DFT results

When AcCO (C2/m, no. 12) is calculated with r2SCAN, the electron density of states mass is 6.1 m_e, the effective density of conduction states at 300 K is 3.8e+20 per cm³, the distance to the next conduction band is 0.62 eV, the hole mass is 1.8 m_e, the hole density of states mass is 5.2 m_e and the effective density of valence states at 300 K is 3e+20 per cm³.

We ran r2SCAN+U on Sr2CoTiO6 (Fm-3m, no. 225) and found that its electron density of states mass is 2.1 m_e, its effective density of conduction states at 300 K is 7.7e+19 per cm³, its distance to the next conduction band of its spin is 0.09 eV, its hole mass is 1.8 m_e, its hole density of states mass is 4.1 m_e and its effective density of valence states at 300 K is 2.1e+20 per cm³.

When C22H18Cl2N2Pd (P-1, no. 2) is calculated with r2SCAN+rVV10, the electron density of states mass is 10 m_e, the effective density of conduction states at 300 K is 8e+20 per cm³, the distance to the next conduction band is 0.18 eV, the hole mass is 36 m_e, the hole density of states mass is 13 m_e and the effective density of valence states at 300 K is 1.1e+21 per cm³.

When lead magnesium tungstate (Pnma, no. 62) is calculated with r2SCAN, the electron density of states mass is 2.2 m_e, the effective density of conduction states at 300 K is 8.3e+19 per cm³, the distance to the next conduction band is 0.00 eV, the hole mass is 0.69 m_e, the hole density of states mass is 0.73 m_e and the effective density of valence states at 300 K is 1.6e+19 per cm³.

We ran r2SCAN+rVV10 on Sr2ZnSbP (P21/m) and found that its electron density of states mass is 1.7 m_e, its effective density of conduction states at 300 K is 5.7e+19 per cm³, its distance to the next conduction band is 0.00 eV, its hole mass is 0.24 m_e, its hole density of states mass is 0.38 m_e and its effective density of valence states at 300 K is 5.8e+18 per cm³.

We ran r2SCAN+rVV10 on RbGeVTe3 (P21/m) and found that its electron density of states mass is 6.1 m_e, its effective density of conduction states at 300 K is 3.7e+20 per cm³, its distance to the next conduction band of its spin is 0.00 eV, its distance to the conduction bottom of the other spin is 0.81 eV, its hole mass is 0.90 m_e and its hole density of states mass is 2.2 m_e.

When Ca3RhO6 (R-3, no. 148) is calculated with r2SCAN, the electron density of states mass is 6.1 m_e, the effective density of conduction states at 300 K is 3.8e+20 per cm³, the distance to the next conduction band of its spin is 0.02 eV, the distance to the conduction bottom of the other spin is 0.10 eV, the hole mass is 6.8 m_e and the hole density of states mass is 12 m_e.

We ran r2SCAN+U on TiV15O24 (P1, no. 1) and found that its electron density of states mass is 6.2 m_e, its effective density of conduction states at 300 K is 3.9e+20 per cm³, its distance to the next conduction band of its spin is 0.06 eV, its distance to the conduction bottom of the other spin is 0.28 eV, its hole mass is 2.9 m_e and its hole density of states mass is 3.7 m_e.

When Cr8O21 (P-1, no. 2) is calculated with r2SCAN+U, the electron density of states mass is 9.3 m_e, the effective density of conduction states at 300 K is 7.1e+20 per cm³, the distance to the next conduction band of its spin is 0.00 eV, the hole mass is 24 m_e, the hole density of states mass is 12 m_e and the effective density of valence states at 300 K is 1e+21 per cm³.

When ThSe2 (Pnma) is calculated with r2SCAN+rVV10, the electron density of states mass is 0.78 m_e, the effective density of conduction states at 300 K is 1.7e+19 per cm³, the distance to the next conduction band is 0.64 eV, the hole mass is 0.55 m_e, the hole density of states mass is 0.59 m_e and the effective density of valence states at 300 K is 1.1e+19 per cm³.

We ran r2SCAN on Mg9Si5 (R-3c) and found that its electron density of states mass is 1.0 m_e, its effective density of conduction states at 300 K is 2.6e+19 per cm³, its distance to the next conduction band is 0.21 eV, its hole mass is 0.27 m_e, its hole density of states mass is 0.80 m_e and its effective density of valence states at 300 K is 1.8e+19 per cm³.

When Rb2MgSnSe4 (I-42m, no. 121) is calculated with r2SCAN+rVV10, the electron density of states mass is 0.39 m_e, the effective density of conduction states at 300 K is 6.2e+18 per cm³, the distance to the next conduction band is 2.26 eV, the hole mass is 1.2 m_e, the hole density of states mass is 3.1 m_e and the effective density of valence states at 300 K is 1.4e+20 per cm³.